First-principles data

Ca2 Cd1 Ir1 O6 (space group No. 148) / r²SCAN / electron eff. mass (ab plane): 2.9 m_0 / electron effective mass along [001]: 2.2 m_0
Cs2TlRuOF5 (space group I4mm) / r²SCAN / electron effective mass along [001]: 19 m_0
Ra3V2S8 (space group R-3m) / r2SCAN+rVV10 / electron eff. mass (ab plane): 2.3 m_0 / electron effective mass along [001]: 2.3 m_0
C9H18B10 (space group No. 2) / r2SCAN+rVV10 / me* at 4° from a: 5.5 m_0
B10 H10 Li2 (space group No. 181) / r²SCAN / electron eff. mass (ab plane): 2.9 m_0 / electron effective mass along [001]: 3.8 m_0
Br4 K1 Ni1 Rb1 (space group No. 11) / r2SCAN+U+rVV10 / electron m* (∥ b): 34 m_0
Al1 Li2 Te4 Tl1 (space group No. 82) / r2SCAN+rVV10 / electron eff. mass (ab plane): 0.49 m_0 / electron effective mass along [001]: 0.50 m_0
H1 In1 Sn1 Sr1 (space group No. 156) / r2SCAN+rVV10 / electron eff. mass (ab plane): 0.17 m_0 / electron effective mass along [001]: 0.88 m_0
LiWF6 (space group P-1) / r2SCAN+U / electron effective mass at 16° from [11−1]: 14 m_0 / electron effective mass at 18° from [1−1−1]: 18 m_0 / electron effective mass at 14° from [1−11]: 40 m_0
Nb1 O6 Sn1 Ta1 (space group No. 163) / r²SCAN / electron eff. mass (ab plane): 1.4 m_0 / electron effective mass along [001]: 0.99 m_0
Sr6Bi2PN (space group P21/c) / r2SCAN+rVV10 / me* (⊥ ab): 0.11 m_0 / electron m* (∥ b): 0.15 m_0 / electron effective mass along [100]: 0.18 m_0
CrO3 (space group Ama2) / r2SCAN+rVV10 / electron effective mass along [100]: 4.5 m_0 / electron m* (∥ b): 10 m_0 / electron effective mass along [001]: 17 m_0